Calculated properties

Formula  Space group  Case  Method  Remark  Result  observed
4H-ZnS  P63mc  -  HSE03  -  calculated band gap Eg 3.3 eV  band gap 3.85 eV (4H)
monoclinic MoSeTe  Pm  -0.8% isotropic strain within the (001) plane  vdW-DF-C09  doubtful  orientationally averaged effective hole mass (harmonic average) 2.551 mₑ  -